Simulation summary

Q: What does HSE06 ΔSCF on r²SCAN geometries give for an O atom (neighbours Ga at 1.83 Å (which has 5 O), In at 2.10 Å (6 O), In at 2.15 Å (5 O)) in non-crystalline InGaZnO4 formed by cooling at 3 kelvin per picosecond (defect-free, melt-quenched sample 7) (remark: not checked against measurements; a learned potential made the glass)?
A: The core-level O 1s binding-energy shift (relative to its element's mean in the defect-free film) is -0.67 eV.

Task: estimate the r²SCAN ΔSCF result for an O atom (neighbours Ga at 1.85 Å (which has 4 O), Ga at 1.93 Å (4 O), Zn at 1.97 Å (4 O); 3.58 Å from the defect) at an O vacancy holding one H (charge -1; as H on metal; the missing O was bonded to 2 In and 1 Ga; nearest metals Ga at 1.8 Å, In at 1.8 Å, In at 2.0 Å, Ga at 3.2 Å and Ga at 3.2 Å) in amorphous In-Ga-Zn-O (In:Ga:Zn = 1:3:2) (remark: not checked against measurements; a learned potential made the glass; it may ionize in a larger cell; metals trap two of the electrons, and in HSE06 such forms are almost never as stable as charge +1; without the cell's charged background, about 0.2 eV higher per unit of positive charge).
Answer: core-level O 1s binding-energy shift (relative to its element's mean in the defect-free film) 0.07 eV

Q: What does PBEsol ΔSCF on r²SCAN geometries give for a substitutional yttrium impurity at the magnesium site in rock-salt MgO (charge +1, atom: O with 5 Mg at 2.05 to 2.16 Å and 1 Y at 2.19 Å, 2.2 Å from the defect) (remark: such values missed their lab check)?
A: The core-level O 1s binding-energy shift (relative to the perfect crystal) is 0.59 eV.

Q: What does PBEsol ΔSCF on r²SCAN+rVV10 geometries give for an O atom (bonded to 2 Si of the surface) of reacted N2O (split into N2 (with no bond to the surface) and O (on Si)) on (100)-oriented Si0.5Ge0.5 in the 2×1 dimer reconstruction with one chemisorbed H at every dimer atom (adsorbate coverage of 0.82 per nm²) (remark: not checked against measurements; one random arrangement of the alloy; other products may be lower)?
A: The core-level O 1s binding-energy shift (relative to O bonded to N in gaseous N2O) is -5.94 eV.

Q: What does HSE06 ΔSCF on r²SCAN geometries give for an O atom (neighbours Ga at 1.89 Å (which has 4 O), Zn at 1.90 Å (4 O), In at 2.17 Å (4 O), In at 2.36 Å (6 O); 2.44 Å from the defect) at interstitial H (charge -1; as H on metal; nearest metals Zn at 1.9 Å, In at 2.0 Å, In at 2.2 Å, Zn at 3.2 Å and Ga at 3.3 Å) in amorphous In-Ga-Zn-O (In:Ga:Zn = 5:1:6) (remark: not checked against measurements; a learned potential made the glass; usually not the lowest form at this charge; without the cell's charged background, about 0.2 eV higher per unit of positive charge)?
A: The core-level O 1s binding-energy shift (relative to its element's mean in the defect-free film) is 0.68 eV.

Task: estimate the HSE06 ΔSCF result for an O atom (bonded to 1 H at 0.99 Å, 1 Ga at 1.89 Å, 1 In at 2.15 Å and 1 Zn at 2.27 Å; bonded to the added H; 1.4 Å into the amorphous InGaZnO4 from the interface) at an O vacancy with added 2 H (charge +2; 1.0 Å into the amorphous SiO2 from the interface) in a stack of amorphous SiO2 on amorphous InGaZnO4 (remark: atoms' shifts narrowly missed their lab check; one small model of the interface; includes a wider rearrangement of the stack).
Answer: core-level O 1s binding-energy shift (relative to the mean line inside the amorphous InGaZnO4 without the defect) 1.84 eV

Q: What does HSE06 ΔSCF give for an O atom (bonded to 3 Hf at 2.00 to 2.21 Å; 0.3 Å from the defect's centre; 4.3 Å into the amorphous HfO2 from the interface) at an O vacancy (charge +2; 4.4 Å into the amorphous HfO2 from the interface) in a stack of a-HfO2-coated a-In3GaZn2O8 (remark: atoms' shifts narrowly missed their lab check; one small model of the interface; includes a wider rearrangement of the stack; atoms move off their sites; the defect has rebonded away from its first site)?
A: The core-level O 1s binding-energy shift (relative to the same atom without the defect) is 0.53 eV.

Q: What does r²SCAN ΔSCF on r²SCAN+rVV10 geometries give for an O atom (bonded to H and C, and to Zn of the surface; donating an H bond to O) of intact adsorbed acetic acid on hydroxylated wurtzite ZnO(0001) (5.6 bridging OH/nm²) (adsorbate coverage of 0.92 per nm²) (remark: not checked against measurements; the slab has an unscreened polarization field; at best metastable, as a reacted form is lower; a bond of the surface opens)?
A: The core-level O 1s binding-energy shift (relative to O bonded to H and C in gaseous AcOH) is -4.71 eV, the initial-state part of the O 1s shift (relative to O bonded to H and C in gaseous AcOH) is -2.44 eV and the final-state (screening) part of the O 1s shift (relative to O bonded to H and C in gaseous AcOH) is -2.27 eV.

Q: What does LAK ΔSCF on r²SCAN geometries give for an O atom (bonded to 3 Hf at 2.06 to 2.15 Å; 4.6 Å into the monoclinic HfO2(010) from the electrode's outer plane) in a stack of m-HfO2(010) between two W(110) contacts (5.6 extra O/nm²) (remark: atoms' shifts narrowly missed their lab check; one small model of the interface; the shift's zero is unsure by a few tenths of an eV)?
A: The core-level O 1s binding-energy shift (relative to the mean line 3 to 5.5 Å from the metal in the monoclinic HfO2(010)) is -0.24 eV.

Task: estimate the LAK ΔSCF on r²SCAN geometries result for an O atom (neighbours Zn at 1.99 Å (which has 4 O), In at 2.05 Å (5 O), In at 2.12 Å (5 O); 3.88 Å from the defect) at an O vacancy holding two H (charge 0; as two H on metals; the missing O was bonded to 1 In and 3 Zn; nearest metals Zn at 2.0 Å, Zn at 2.1 Å, In at 2.4 Å, Zn at 2.6 Å and Zn at 2.6 Å) in a-In-Zn-O (cation ratio In:Zn = 1:5) (remark: not checked against measurements; a learned potential made the glass).
Answer: core-level O 1s binding-energy shift (relative to its element's mean in the defect-free film) -0.23 eV

Task: estimate the r²SCAN ΔSCF on HSE06 geometries result for an O atom (bonded to 2 Si at 1.63 to 1.64 Å with an angle of 134°; 5.4 Å from the defect's centre; 3.6 Å into the amorphous SiO2 from the interface) at an O vacancy (charge 0; 0.5 Å into the monoclinic HfO2 from the interface) in a stack of monoclinic HfO2(001) on amorphous SiO2 (remark: atoms' shifts narrowly missed their lab check; one small model of the interface).
Answer: core-level O 1s binding-energy shift (relative to the same atom without the defect) -0.25 eV

Task: estimate the LAK ΔSCF on r²SCAN geometries result for an added O atom (bonded to 2 Hf at 2.04 to 2.09 Å and 1 Ti at 2.41 Å; 2.1 Å into the monoclinic HfO2(001) from the electrode's outer plane) at interstitial O (2.1 Å into the monoclinic HfO2(001) from the electrode's outer plane) in a stack of monoclinic-phase HfO2(001) capacitor with Ti3AlC(001) electrodes (remark: atoms' shifts narrowly missed their lab check; one small model of the interface; includes a wider rearrangement of the stack; the stack's own moments are left out; the shift's zero is unsure by a few tenths of an eV).
Answer: core-level O 1s binding-energy shift (relative to the mean line 3 to 5.5 Å from the metal in the monoclinic HfO2(001) without the defect) -1.32 eV

Q: What does HSE06 ΔSCF give for an O atom (bonded to 3 Al at 1.77 to 1.87 Å; 2.4 Å from the defect's centre; 5.3 Å into the amorphous Al2O3 from the interface) at an O vacancy (charge 0; 5.2 Å into the amorphous Al2O3 from the interface) in a stack of a-Al2O3-coated a-InGa3Zn2O8 (remark: atoms' shifts narrowly missed their lab check; one small model of the interface; includes this model's interface dipole)?
A: The core-level O 1s binding-energy shift (relative to the mean line inside the amorphous InGa3Zn2O8 without the defect) is 0.05 eV.

Q: What does r²SCAN ΔSCF on r²SCAN+rVV10 geometries give for an O atom (in O3Ru; bonded to Ru, and to 2 Ni of the surface) of reacted RuO4 (split into O3Ru (on Ni and Si) and O (on Si)) on bare, unpassivated NiSi(010) (space group No. 62, Pnma setting, b shortest) (adsorbate coverage of 0.89 per nm²) (remark: not checked against measurements; the thin slab distorts; the surface is metastable, as it has a lower form; other products may be lower)?
A: The core-level O 1s binding-energy shift (relative to O bonded to Ru in gaseous RuO4, after adding the adsorbate-free surface's work function) is -4.94 eV, the initial-state part of the O 1s shift (relative to O bonded to Ru in gaseous RuO4, after adding the adsorbate-free surface's work function) is -1.48 eV and the final-state (screening) part of the O 1s shift (relative to O bonded to Ru in gaseous RuO4, after adding the adsorbate-free surface's work function) is -3.46 eV.

Q: What does HSE06 ΔSCF give for an O atom (bonded to 2 Al at 1.75 to 1.91 Å and 1 Ga at 2.00 Å; 4.4 Å from the defect's centre; 2.5 Å into the amorphous Al2O3 from the interface) at an As vacancy (charge +1; 1.9 Å into the In0.5Ga0.5As from the interface) in a stack of cation-terminated In0.5Ga0.5As(001) capped with Al2O3 (remark: atoms' shifts narrowly missed their lab check; one small model of the interface; the alloy is an ordered stand-in)?
A: The core-level O 1s binding-energy shift (relative to the same atom without the defect) is 0.81 eV.

Q: What does HSE06 ΔSCF on r²SCAN geometries give for an O atom (neighbours Ga at 1.82 Å (which has 4 O), In at 2.12 Å (6 O), Zn at 2.14 Å (5 O); 3.02 Å from the defect) at an O vacancy holding one H (charge +1; as H on metal; the missing O was bonded to 2 In and 1 Ga; nearest metals In at 2.1 Å, In at 2.1 Å, Ga at 2.8 Å, Zn at 3.7 Å and Ga at 3.9 Å) in amorphous In-Ga-Zn-O (In:Ga:Zn = 2:1:1) (remark: not checked against measurements; a learned potential made the glass; includes a lasting rearrangement of the glass; without the cell's charged background, about 0.2 eV higher per unit of positive charge)?
A: The core-level O 1s binding-energy shift (relative to its element's mean in the defect-free film) is -0.56 eV.